Simulation summary

VSn₄S₁₀ (P3̄m1) by HSE06 => magnetic moment 0.07 μB per atom
Mn₄Fe₄Ni (I4/mmm) by r²SCAN => magnetic moment 1.96 μB per atom
CoCrS2Br2, sheet, -2% uniaxial strain along a shortest lattice vector by HSE06 => magnetic moment 0.50 μB per atom
Fe7Sn7F34 (C2/m) by r²SCAN (remark: not the ground state) => magnetic moment 0.71 μB per atom
CoPd₂ (I4/mmm) by mBEEF => magnetic moment 0.88 μB per atom
PtCo₃Pd (Imm2) by HISS => magnetic moment 1.36 μB per atom
ordered Hf₀.₅Zr₀.₅Fe₂ (P3̄m1) by GGA-PBEsol => magnetic moment 0.93 μB per atom
Mn₂IrCo₂NiAl₂ (Imma) by r²SCAN => magnetic moment 1.15 μB per atom
orthorhombic MnCoSi, +3% biaxial strain in the (001) plane, other dimensions held by AM05 => magnetic moment 1.17 μB per atom
L12 AlCo₃, -1.5% biaxial strain in the (001) plane by GGA-PBEsol => magnetic moment 0.94 μB per atom
WV₂O₆ (C2) by r²SCAN (remark: not the ground state) => magnetic moment 0.44 μB per atom
Cs₂LiVI₆ (P3̄m1), +1% uniaxial strain along [0001] by GGA-PBEsol => magnetic moment 0.20 μB per atom
FeNi₉Cu₂ (P4/mmm), +1.2% uniaxial strain along [001] by mTASK => magnetic moment 0.79 μB per atom
Cr₄AlN₃ (P6₃/mmc) by r²SCAN+rVV10 => magnetic moment 1.30 μB per atom
TaMnSe₅ (P2₁/m) by HSE06 (remark: not the ground state) => magnetic moment 0.56 μB per atom
HfTiVSe₆ (Cm), -3% uniaxial strain along [010] by BEEF-vdW => magnetic moment 0.14 μB per atom
NiPtO₃ (R3̄) by MS-PBEl => magnetic moment 0.00 μB per atom
DyRu₂BP (Cmcm), -1.5% biaxial strain in the (001) plane by GGA-PBEsol => magnetic moment 0.97 μB per atom
CoNiCl6 (P-31m) by BEEF-vdW => magnetic moment 0.12 μB per atom
Co₂AgAl (P4/mmm) by GGA-PBEsol => magnetic moment 0.52 μB per atom
KMnBiCl₆ (P312), spins alternating (0001) planes by r²SCAN => magnetic moment 0.00 μB per atom
NbCo2Ir (Fm-3m), on the lattice of NbCo2Al by GGA-PBEsol => magnetic moment 0.48 μB per atom
Fe₈Li₃ZnGe₄ (I4/mmm) by PBEsol+SOC => magnetic moment 0.87 μB per atom
MnFe₃B₄ (Pmm2) by LDA => magnetic moment 0.53 μB per atom
BaFeIrO6 (P312), at 1.5 GPa by GGA-PBEsol => magnetic moment 0.12 μB per atom
K₄NiO₄ (C2/m), spins alternating (110) planes by GGA-PBEsol => magnetic moment 0.00 μB per atom
H₄MnAs₃NS₆ (R3), +0.75% biaxial strain in the (0001) plane by r²SCAN => magnetic moment 0.33 μB per atom
MgCo₂ (Fd3̄m), spins up-up-down-down by GGA-PBEsol => magnetic moment 0.00 μB per atom
VSn₂S₆ (C2/m) by rVV10 => magnetic moment 0.11 μB per atom
Sr₂CrSbO₆ (C2/m), spins parallel by AM05+U => magnetic moment 0.30 μB per atom
V₂IrNi₂Si₄ (P3m1), +2% uniaxial strain along [0001], other dimensions held by GGA-PBEsol => magnetic moment 0.17 μB per atom
L12 FePt₃, -1.6% biaxial strain in the (001) plane by GGA-PBEsol (remark: not the ground state) => magnetic moment 1.06 μB per atom; vs measured: unstrained FePt3 (disordered fcc, Fm-3m): saturation moment per atom 1 μB (disordered by cold working, low temperature)